| Formula | Symmetry | System | Theory | Remark | Result |
|---|---|---|---|---|---|
| lead selenate (PbSeO4) | P2_1/c, monoclinic | (001) slab, 3.5 Å thick film | r2SCAN+rVV10 | - | ionization potential (IP) 7.6 eV |
| In3GaAs4 | P-4m2, tetragonal | Ge dopant on an In site (Ge_In) (site 3 of 3), sublattice concentration 1/12 | r2SCAN | - | cell parameter a 4.237 Å; c-axis length 23.98 Å; average distance from the dopant site to its 4 nearest neighbors 2.514 Å; volume change per atom -0.382 % |
| Rb2TeCl2Br4 | I4/m, tetragonal | (101) slab, 18.3 Å thick film | HSEsol+SOC | - | EA 3.8 eV |
| Ti5Nb2C6N | P1 | neutral Ti vacancy (site 5 of 5), 28-atom cell, from the pure elements | r2SCAN+rVV10 | - | defect formation enthalpy ΔHf 7.2 eV |
| LaScC | Pmmn, orthorhombic | (010) slab, 18.3 Å thick film | r2SCAN+SOC | - | work function Φ 2.7 eV |
| SrAg3Ga | I4mm, tetragonal | - | MS-B86bl | doubtful: it includes the strain energy of another functional's geometry | ΔEf -0.2 eV per atom |
| MnNiSn | F-43m, cubic | (110) slab, 10.2 Å thick film | PBEsol | - | net magnetic moment μ 1.3 Bohr magnetons per atom |
| Ag2Zn4AlGaSe8 | Amm2, orthorhombic | - | r2SCAN | - | average volume per atom 24 Å³ per atom |